Simulation summary

[r2SCAN meta-GGA] fcc Cu(111) / Al4-terminated Pnma Al3Ni(011) junction, bottom-to-top order, 20:2 surface-cell match, maximum strain 2.1%, 7° twist between close-packed rows of successive crystals (remark: this method missed its lab check; an idealized interface): work of adhesion between the lower Cu and the upper Al₃Ni = 2.61 J/m^2
[DFT (PBEsol)] bcc W(110) / D022 Al3Ti(112) junction, stacking listed from the bottom, 12:3 coincidence supercell, up to 1.1% strain, close-packed rows aligned (remark: the same calculation in r2SCAN missed its lab check; an idealized interface): work of adhesion between the lower W and the upper Al₃Ti = 4.57 J/m^2
[DFT (PBEsol)] the bcc Mo(110) / Mo-terminated W5Si3-type Mo5Si3(110) junction, listed from the bottom up, matched at 18:4 surface cells, strained by up to 1.8%, each crystal's close-packed rows turned from the last one's by 7° (remark: the same calculation in r2SCAN missed its lab check; an idealized interface): work of adhesion between the lower Mo and the upper Mo₅Si₃ = 4.74 J/m^2
[DFT (PBEsol)] MnP-type NiSi(010) / 7 atomic planes of N-terminated rock-salt TiN(111) / bcc W(110) junction, stacking listed from the bottom, 4:15:16 coincidence supercell, up to 4.1% strain, close-packed rows aligned (remark: the same calculation in r2SCAN missed its lab check; an idealized interface; a lower structure may exist): work of adhesion (between the lower NiSi and the TiN) = 3.00 J/m², work of adhesion per unit area of the upper W to the TiN = 5.75 J/m^2
[RPBE] Ir/TaN/Ir trilayer of fcc Ir(111) and N-terminated rock-salt TaN(111), 7 atomic planes thick, bottom-to-top order, 4:3:4 commensurate interface supercell (surface cells per layer), max. strain 0.7%, layer-to-layer twist of close-packed rows 30°, then 30°, top electrode twinned with respect to the bottom one (remark: the same calculation in r2SCAN missed its lab check; an idealized interface; a lower structure may exist): work of adhesion per unit area of the upper Ir to the TaN = 0.62 J/m^2
[DFT (PBEsol)] fcc Rh(111)/rocksalt TiN(001)/fcc Rh(111) heterostructure with a TiN thickness of 2 atomic planes, stack listed bottom to top, 16:11:16 surface unit cells, maximum strain 1.6%, twist between close-packed rows of successive crystals 4° then 4°, leads aligned (remark: the same calculation in r2SCAN missed its lab check; an idealized interface): work of adhesion per unit area of the upper Rh to the TiN = 2.29 J/m^2
[RPBE] bcc W(110) / Ti-terminated C49 TiSi2(010) junction, stacking listed from the bottom, 9:5 coincidence supercell, up to 1.8% strain, close-packed rows aligned (remark: the same calculation in r2SCAN missed its lab check; an idealized interface; a lower structure may exist): work of adhesion between the lower W and the upper TiSi₂ = 3.70 J/m^2
[RPBE] the fcc Cu(111) / 4 atomic planes of rock-salt TiC(001) / fcc Cu(111) junction, listed from the bottom up, matched at 5:3:5 surface cells, strained by up to 1.8%, each crystal's close-packed rows turned from the last one's by 14° then 14°, the two leads aligned (remark: the same calculation in r2SCAN missed its lab check; an idealized interface): work of adhesion per unit area of the upper Cu to the TiC = 1.50 J/m^2